Simulation summary

crystal; system; method; remark; result
amorphous In2O3; "In atom (bonded to 6 O; 2.99 Å from the defect) at interstitial H (charge +1; as a hydroxyl; nearest metals In at 2.4 Å, In at 2.6 Å, In at 2.7 Å, In at 2.9 Å and In at 3.0 Å)"; HSE06 on r2SCAN geometries; "such values missed their lab check, which had only other elements; a learned potential made the glass"; ¹¹⁵In nuclear quadrupole coupling constant (C_Q) 244 MHz
the gas-phase reaction Hf(hmds)(OMe)3 → Hf(OMe)3 + hmds; hmds: bis(trimethylsilyl)amido; a collision-limit estimate on ωB97M-V//PBE0-D3(BJ); not checked against measurements; "upper-limit estimate of log10(k_∞ / s⁻¹) at T = 200 °C -30.9; upper-limit estimate of log10(k_∞ / s⁻¹) at T = 300 °C -21.8; upper-limit estimate of log10(k_∞ / s⁻¹) at T = 400 °C -15.4"
the reaction CO* → C* + O* on Al-terminated NiAl(100); -; RPBE//rev-vdW-DF2; not checked against measurements; reaction energy with each species adsorbed separately -1.76 eV
Nb on Ru's site in amorphous Ru72B28; mean over sites; RPBE on r2SCAN geometries; "not checked against measurements; a learned potential made the glass; only 2 sites gave a value; sites were chosen for an easy hop of the host's atom"; jump barrier into an adjacent ruthenium vacancy 0.60 eV
glassy Ga₂O₃; "O atom (bonded to 3 Ga; 1.63 Å from the defect) at interstitial H (charge -1; as a hydroxyl; nearest metals Ga at 2.4 Å, Ga at 2.6 Å, Ga at 2.6 Å, Ga at 2.7 Å and Ga at 2.8 Å)"; r²SCAN; "such values missed their lab check; a learned potential made the glass; metals trap two of the electrons; includes a lasting rearrangement of the glass"; "¹⁷O quadrupolar coupling constant C_Q 4.85 MHz; quadrupolar asymmetry 0.43"
4H-SiC(112̄0), clean before adsorbing 7.5 S nm⁻²; 1.07 nm² slab cell; RPBE//r2SCAN+rVV10; r2SCAN+rVV10 missed its lab check on level shifts; modification-induced vacuum level shift, measured against the potential deep inside the slab 0.25 eV
GaN; Nb on the Ga site, most stable geometry for each charge state; HSE06; not checked against measurements; "ε(+2/+1) − E_VBM at ΔV/V = -1.5% (hydrostatic) 2.342 eV; ε(+2/+1) − E_VBM at ΔV/V = +1.5% (hydrostatic) 2.359 eV; (+2/+1) charge transition level above the VBM at -2% biaxial strain in the (001) plane 2.288 eV; (+2/+1) charge transition level above the VBM at +2% biaxial strain in the (001) plane 2.271 eV; ε(+2/+1) − E_VBM for the lowest-energy orientation under [100] uniaxial stress at -1% strain 2.287 eV; ε(+2/+1) − E_VBM for the lowest-energy orientation under [100] uniaxial stress at +1% strain 2.308 eV"
tetragonal SrTiO₃; Re on the Ti site, overall spin moment 2 μB when the defect charge is +1, 3 μB when it is 0; DD-r2SCAN; "depends on the cell's size; may include a distortion of the host itself"; "mass-weighted structural difference ΔQ = (Σ m_i ΔR_i²)^½ between charge states +1 and 0 1.61 amu^½ Å; largest shift in atomic position between the relaxed +1 and 0 charge states 0.08 Å"